CaAg in Cmcm, (010) surface, 17.1 Å film / r2SCAN meta-GGA / workfunction: 2.7 eV
tetragonal Sr₂Co₂O₅ in P4/mmm / WC (remark: doubtful) / electronic density of states near the Fermi level (within about 0.4 eV): 0.545 states/eV per atom / DOS spin polarization near EF: -82.41 %
zinc-blende AlSb, (110) slab, 11.0 Å thick film / r2SCAN meta-GGA / ionization potential (IP): 5.1 eV [lab value: ionisation energy 5.22 eV (single crystal, (110) face, 2e+17 carriers per cm³, 300 K, p-type, photoemission threshold)]
monoclinic Sb₂S₃ in C2/m, 2D sheet, 1 ML / PBE+D3 / calculated bandgap energy: 1.4 eV [lab value: bulk Sb2S3 (orthorhombic, Pnma): band gap 1.7 eV (300 K)]
rhombohedral GeBi₂Te₄ in R3̄m, 2D sheet, 1 ML / DFT-LDA / electron affinity (EA): 4.4 eV
rhombohedral InGaO₃ in R32, Zn atom occupying an In lattice site (Zn_In), site fraction 1/8 / DFT (PBE) / net spin magnetization integrated over the cell: 1 μ_B / maximum site-projected spin moment: 0.082 μ_B
orthorhombic La₂YNbO₇ in Ama2 / r2SCAN meta-GGA / calculated density: 6.049 g cm⁻³ / average distance from each atom to its closest neighbor: 2.119 angstrom / a-axis lattice constant: 7.712 angstrom / cell parameter along the b axis: 7.502 angstrom / c: 10.85 angstrom / mean La–neighbor distance (7 nearest neighbors): 2.524 angstrom
hexagonal Ta₂V₃Si in P6₃/mmc, (101̄0) slab, 12.8 Å thick film / DFT (PBE) / workfunction: 4.3 eV
orthorhombic Rb₂PtS₂ in Immm, (100) slab, 3.7 Å thick film / HSE06 hybrid DFT / calculated bandgap energy: 0.0 eV
trigonal Co₂NiSi₆ in P3̄m1, Mn atom occupying a Co lattice site (Mn_Co), 12.5% Mn doping / r2SCAN meta-GGA / electronic density of states near the Fermi level (within about 0.4 eV): 0.240 states/eV per atom / DOS spin polarization near EF: -8.81 %
rhombohedral LaAlO3 in R-3c, (11-20) surface, 10.7 Å film / r2SCAN+D3(BJ)-ATM / specific surface energy: 1.7 J m⁻²
In2Ga2AlSb2As3 in Cm / B3LYP (remark: doubtful: it includes the strain energy of another functional's geometry) / formation energy referenced to the Cm phases of In₂Ga₂AlSb₅ and In₂Ga₂AlAs₅: 6.227 meV per atom
LaPd2As2 in I4/mmm, neutral Pd vacancy, 25-atom cell / DFT (PBEsol) / electronic density of states near the Fermi level (within about 0.4 eV): 0.365 states/eV per atom
monoclinic SnPbGe₂Se₄ in Pm / DFT-LDA / bulk modulus K: 40 GPa
GaAlSb2 in P-4m2, Zn substituting for Ga, 1 in 8 / DFT (PBE) / ΔE_sub: 0.4 eV
monoclinic Ge₃TiO₈ in C2/m, Bi atom occupying a Ge lattice site (Bi_Ge) (site 1 of 2), 11.1% Bi doping / r2SCAN meta-GGA / a-axis lattice constant: 9.024 angstrom / cell parameter along the b axis: 5.932 angstrom / c: 4.515 angstrom / average bond length at the dopant site (6 nearest neighbors): 2.152 angstrom / atomic volume change ΔΩ/Ω0: 4.535 %